{"formula": "amorphous In-Ga-Zn-O (In:Ga:Zn = 4:1:1)", "case": "O atom (bonded to 4 In; 3.30 Å from the defect) at an O vacancy holding one H (charge -1; as H on metal; the missing O was bonded to 4 In; nearest metals In at 1.9 Å, In at 1.9 Å, In at 2.2 Å, In at 2.7 Å and In at 3.9 Å)", "xc": "r²SCAN", "remark": "not checked against measurements; a learned potential made the glass; it may ionize in a larger cell; metals trap two of the electrons, and in HSE06 such forms are almost never as stable as charge +1; without the cell's charged background, about 0.2 eV higher per unit of positive charge; with the core hole its sign may differ", "initial-state oxygen 1s core-electron binding energy minus its mean value in the film without defects [eV]": -0.17, "initial-state O 1s core-level shift (CLS) from the same atom's binding energy in the pristine structure [eV]": -0.16}
{"formula": "H–Si(110) (one Si–H bond per top-layer atom)", "case": "O atom (in CH3O2; bonded to H and C) of reacted HCOOH (turned into CH3O2 (with H from the slab, on Si)), at a coverage of 0.80/nm²", "xc": "r2SCAN ΔSCF on r2SCAN+rVV10 geometries", "remark": "not checked against measurements; other products may be lower", "O 1s CLS vs. gaseous HCOOH (O site bonded to H and C) [eV]": -2.97, "initial-state part of the O 1s BE shift, referenced to O bonded to H and C in gaseous HCOOH [eV]": -1.09, "final-state term of the O 1s core-level binding energy shift relative to the free HCOOH molecule, O bonded to H and C [eV]": -1.88}
{"formula": "amorphous In-Ga-Zn-O (In:Ga:Zn = 10:1:1)", "case": "O atom (bonded to 3 In at 2.04 to 2.12 Å), quenched, defect-free, sample ID 5", "xc": "HSE06 on r2SCAN geometries", "remark": "such values missed their lab check; a learned potential made the glass; the sign means little, as η is near 1", "electric quadrupole coupling constant C_Q of the O-17 nucleus [MHz]": 3.61}
{"formula": "4H-SiC (P63mc) with Ti on 2.78% of the Si sites (1.3×10²¹ cm⁻³)", "case": "periodic array of neutral dopants, site beside 4 C (quasi-cubic), at the undoped r2SCAN lattice, site symmetry 3m, no spin-orbit coupling", "xc": "HSE06 on r2SCAN geometries", "remark": "not checked against measurements; another form is close in energy, and other methods may prefer it", "mean energy of the third-lowest Ti d level in the conduction band (above the valence band edge) [eV]": 4.36, "bottom of the third-lowest Ti d level in the conduction band (above the valence band edge) [eV]": 4.36, "top of the third-lowest Ti d level in the conduction band (above the valence band edge) [eV]": 4.36, "filling of the third-lowest Ti d level in the conduction band [%]": 0.0, "share on Ti of the third-lowest Ti d level in the conduction band [%]": 34}
{"formula": "4H-SiC", "sg": "P63mc", "case": "Cl on C's site next to Ti on Si's site, 4H polytype, charge +1, spin 1, on the quasi-cubic site of C and the quasi-cubic site of Si, about Cs symmetry, nucleus: Si with 3 C at 1.83 to 1.84 Å and 2 Si at 2.61 to 2.62 Å, 4.14 Å from the atom with the most spin", "xc": "r2SCAN on HSE06 geometries", "remark": "the ground state is unsure", "site spin magnetisation (Voronoi-cell integration) [electrons]": 0.362}
{"formula": "Mg3CdTe4", "sg": "P-43m", "case": "interstitial As, an ordered alloy", "xc": "r2SCAN+rVV10 with HSE06 band edges", "remark": "a lower state may be missing", "lowest charge state that is stable [e]": -1}
{"formula": "attack of two HF on the Si-C bond of SiF₃-CH₂SiH₃ (cluster model for SiC or SiCO) in water", "case": "3 extra explicit H2O, [preassociated etchant] = 1 M, associative mechanism", "xc": "PBE0-D3(BJ)/SMD//B3LYP-D4", "remark": "this method missed its lab check; the change with temperature is unreliable", "base-10 logarithm of the per-bond Eyring rate in s⁻¹ at 80 °C and a pre-associated etchant concentration of 1 mol L⁻¹": -9.6}
{"formula": "interstitial O at the coincidence interface of IrAl(110) with Ta-terminated WC-type TaN(0001)", "case": "solute coverage 1 atom per 1.14 nm², 9:16 coincidence cell, 5.9° rotation, TaN strained -0.4% and -4.2%", "xc": "r²SCAN", "remark": "not checked against measurements; an idealized interface, with no sites tried inside the TaN; the host has moments that may be an artifact; the conductor would break within itself first", "ΔEFS of an interstitial solute, bulk IrAl site to TaN fracture surface (negative if bound) [eV]": -6.46}
{"formula": "freestanding (011)-oriented monoclinic Hf₀.₅Zr₀.₅O₂ (P21/c) thin film with a thickness of 8 cation layers", "case": "hafnium and zirconium in alternating planes, 1 × (replacement of 3 O with 2 N) on each side per 38 Å² surface cell", "xc": "r2SCAN+rVV10", "remark": "not checked against measurements", "effective CN in cation plane 1, counted from the surface of higher vacuum energy": 4.6, "effective CN in cation plane 2, counted from the surface of higher vacuum energy": 6.1, "effective CN in cation plane 3, counted from the surface of higher vacuum energy": 6.8, "effective CN in cation plane 4, counted from the surface of higher vacuum energy": 6.7, "effective CN in cation plane 5, counted from the surface of higher vacuum energy": 6.7, "effective CN in cation plane 6, counted from the surface of higher vacuum energy": 6.8}
{"formula": "first transition state in the aqueous cleavage of the Si-O bond of Si(OH)F2-OH by HF with H3PO4", "case": "3 further explicit waters, etchant at 1 mol/L, its parts already together, associative path; at this point: Si-F forms", "xc": "B3LYP-D4/C-PCM", "Si-O bond distance (bond to the leaving group) [Å]": 1.634, "modulus of the imaginary frequency ωi [cm^-1]": 170, "internuclear distance of the nascent Si–F bond [Å]": 2.225, "attack angle relative to the bond to the leaving group [degrees]": 81}
{"formula": "HfSiO₄", "sg": "I4₁/amd, No. 141", "case": "Si-Si pair (Si_Hf–Si_Hf), charge +3, spin 3/2, about C1 symmetry, nucleus: O with 1 Si at 1.70 Å and 1 Hf at 2.36 Å, with the most spin", "xc": "r2SCAN on HSE06 geometries", "electric quadrupole interaction constant eQV_zz/h of O-17 [MHz]": -13.6, "site spin magnetisation (Voronoi-cell integration) [electrons]": 0.833}
{"formula": "CdTe (F-43m) with Li replacing 3.12% of the Cd atoms (4.5×10²⁰ cm⁻³)", "case": "periodic dopant array, charge state q = 0, cell fixed to the undoped r2SCAN+rVV10 lattice, no SOC", "xc": "TASK on r2SCAN geometries", "remark": "not checked against measurements", "Fermi velocity relative to that of the undoped band, corrected for supercell zone folding": 0.97, "spectral weight of the unfolded band at the Fermi surface [%]": 98, "site-projected band weight on Li (Fermi surface) [%]": 0.2, "site-projected band weight at the Fermi surface (replaced atom, before doping) [%]": 0.5}
{"formula": "non-crystalline Ga-Zn oxide of metal composition Ga:Zn = 2:1", "case": "O atom (bonded to 3 Ga; 3.81 Å from the defect) at interstitial H (charge -1; as a hydroxyl; nearest metals Ga at 2.4 Å, Zn at 2.5 Å, Zn at 3.1 Å, Ga at 3.1 Å and Zn at 3.2 Å)", "xc": "r²SCAN", "remark": "such values missed their lab check; a learned potential made the glass; it may ionize in a larger cell; metals trap two of the electrons", "electric quadrupole coupling constant C_Q of the O-17 nucleus [MHz]": 4.72, "asymmetry parameter of the nuclear quadrupole interaction": 0.46}
{"formula": "Si at the Ir(111)/α-Al₂O₃(0001) coincidence interface with Al-terminated α-Al₂O₃", "case": "lowest-energy site, one solute atom per 0.77 nm², 3:1 surface unit cell match, twist angle 30°, Al₂O₃ strain -1.1% and -1.1%", "xc": "r²SCAN", "remark": "an idealized interface, with no sites tried inside the Al2O3", "minimum Si-O distance from the solute [Å]": 1.76, "minimum Si-Ir distance from the solute [Å]": 2.40, "Bader charge on the Si solute atom [e]": 2.55, "V_Voronoi of the Si solute [Å^3]": 9.3}
{"formula": "amorphous indium silicon zinc oxide (In:Si:Zn = 3:1:2 in atomic ratio) with interstitial hydrogen", "case": "145-atom supercell, sample 5, EF at the CBM, referenced to ½H₂", "xc": "HSE", "remark": "a learned potential made the glass; not checked against measurements", "lowest defect formation energy over all sites, charge state +1 [eV]": -1.15, "formation energy at the energetically preferred site for net charge -1, taking only the hydride form for the -1 state [eV]": 0.37}
{"formula": "substitutionally Cl-doped w-CdSe (P6_3mc), Cl on 6.25% of the Se sites, 1.1×10²¹ cm⁻³", "case": "periodic dopant array, charge state q = 0, cell fixed to the undoped r2SCAN+rVV10 lattice, no SOC", "xc": "LAK on r2SCAN geometries", "remark": "not checked against measurements", "free-electron density normalized to the dopant density (n/N_dop)": 1}